First-principles data

At the rev-vdW-DF2 level, the splitting of an adsorbed SiHSiH molecule into 2 SiH adspecies on Mo(321) shows a stretched Si–Si distance of the dissociating bond in the transition state of 4.04 Å, a ν_imag of the transition state (magnitude, slab frozen) of 97 1/cm, a net Bader charge of the adsorbate at the transition state of -0.68 e and a ZPE correction to the forward barrier of 0.00 eV.